Simulation summary

At the r2SCAN+rVV10 level, the 119Sn nuclear gamma resonance (NGR) spectrum of monoclinic Sn5SrSe6 (space group No. 12) shows a mean IS (vs. CaSnO3 or SnO2) of 3.78 mm/s.

At the r2SCAN+rVV10 level, the 119Sn Mössbauer spectrum of Sn8Sb3 (space group R-3m) shows a mean IS (vs. CaSnO3 or SnO2) of 2.49 mm/s.

At the r2SCAN level, the 119Sn nuclear gamma resonance (NGR) spectrum of tetragonal Sn4AgPd3Y2 (space group No. 115) shows a mean IS (vs. CaSnO3 or SnO2) of 1.67 mm/s.

According to r2SCAN, the 119Sn nuclear gamma resonance (NGR) spectrum of monoclinic Sn4PtCa (space group No. 11) has a mean IS (vs. CaSnO3 or SnO2) of 2.34 mm/s.

According to r2SCAN+rVV10, the 119Sn nuclear gamma resonance (NGR) spectrum of triclinic Sn2CdF6 (space group No. 2) has a mean IS (vs. CaSnO3 or SnO2) of 3.22 mm/s.

According to r2SCAN+rVV10, the 119Sn Mössbauer spectrum of Li4MnSn2Se7 (space group Cc) has a mean IS (vs. CaSnO3 or SnO2) of 1.55 mm/s.

According to r2SCAN, the 119Sn nuclear gamma resonance (NGR) spectrum of monoclinic Sn3RhCa3 (space group No. 12) has a mean IS (vs. CaSnO3 or SnO2) of 1.93 mm/s.

At the r2SCAN+rVV10 level, the 119Sn Mössbauer spectrum of Sn4PoSe3 (space group Pm) shows a mean IS (vs. CaSnO3 or SnO2) of 3.23 mm/s.